Computed values

Calculations on SiH3(NMe2) adsorbed on GaAs(110), with one OH on each top Ga and one H on each top As (undissociated, 0.74 molecules/nm²) with r2SCAN+rVV10 (remark: the surface is metastable, as it has a lower form; a bond of the surface opens) yield a shortest bond length between an N atom of the adsorbate and an Ga atom of the surface of 2.00 Å, a shortest bond length between an Si atom of the adsorbate and an O atom of the surface of 1.86 Å, a largest change in silicon-nitrogen bond length on adsorption of 0.240 Å, a largest change in carbon-nitrogen bond length on adsorption of 0.027 Å and a largest change in silicon-hydrogen bond length on adsorption of -0.011 Å.